At the ωB97X-D3(BJ) level, gaseous Ni(OH)(dmamp) (name: (1-dimethylamino-2-methyl-2-propoxo)(hydroxo)nickel) shows a stockholder (Hirshfeld) charge on Ni of 0.36 e, a hydroxo ligand Hirshfeld charge q(OH) of -0.30 e, a Hirshfeld charge on the 1-dimethylamino-2-methyl-2-propoxo ligand of -0.05 e, a net Hirshfeld spin population at the Ni site of 1.64, a Hirshfeld spin density on the hydroxide ligand of 0.11 and a Hirshfeld spin population on the 1-dimethylamino-2-methyl-2-propoxo ligand of 0.25.